DFT results

Ge(100)-(2×1):F with one F per dimer atom, etch step (*Ge)2GeF2 + HF(g) → (*Ge)GeF3 + *GeH (HF breaking the Ge-Ge back bond; once the site has reacted with 1 F2), simulation box with 1.28 nm² in-plane area by transition-state theory on r²SCAN+rVV10 (remark: this method missed its lab check on barriers) -> log₁₀ of the barrier-crossing rate (s⁻¹ per free site) from the gas phase at 25 °C and 1 Torr -17.3, log₁₀ of the barrier-crossing rate (s⁻¹ per free site) from the gas phase at 250 °C and 1 Torr -8.4, log₁₀ of the barrier-crossing rate (s⁻¹ per free site) from the gas phase at 600 °C and 1 Torr -3.6, log base 10 of the per-second reaction rate constant of the adsorbed species at 25 °C -16.4, log base 10 of the per-second reaction rate constant of the adsorbed species at 250 °C -3.7, log base 10 of the per-second reaction rate constant of the adsorbed species at 600 °C 3.1
interstitial O at the asymmetric 52.2° grain boundary (3 -4 0)/(2 -11 10) (Σ75) in CsCl-type NiAl, site ranked 100 of 141 from the most stable by a learned potential, 0.81 solute atoms per nm² by LAK + Landauer transport (remark: the same calculation in r2SCAN missed its lab check on pure metals' clean boundaries; may depend on the cell's size; may not be converged) -> solute contribution to the specific grain boundary resistance 0.079 fΩ m², RA 0.857 fΩ m², mean electron reflectivity seen from the (3 4̄ 0) grain 46.6 %, mean electron reflectivity seen from the (2 1̄1 10) grain 47.2 %, Landauer conductance per unit area 0.5470 ×10¹⁵ S/m²
NiCp adsorbed on Ni(111) by RPBE//rev-vdW-DF2 (remark: the same calculation in rev-vdW-DF2 missed its lab check) -> formation energy relative to Ni(s), CH₄(g) and H₂(g) 6.37 eV
zincblende indium antimonide, Zr_In, chemical potentials referenced to the elemental phases by r²SCAN+rVV10 with HSE06 band edges (remark: an unsure finite-size correction; not checked against measurements) -> defect formation energy with EF halfway between the VBM and CBM 0.40 eV, stable charge state q at midgap EF 1 e